Simulation summary

amorphous InGaZnO₄, H atom (neighbours Zn at 1.75 Å (which has 3 O), In at 2.01 Å (4 O); nearest O at 2.70 and 2.78 Å) at an O vacancy holding one H (charge +1; as H on metal; the missing O was bonded to 1 In and 2 Zn; nearest metals Zn at 2.0 Å, In at 2.1 Å, Zn at 2.3 Å, Ga at 2.8 Å and Ga at 3.0 Å)
functional: HSE06 on r2SCAN geometries
remark: such values missed their lab check, which had only other elements; a learned potential made the glass
quadrupolar coupling C_Q(²H): 0.052 MHz
electric field gradient asymmetry parameter: 0.15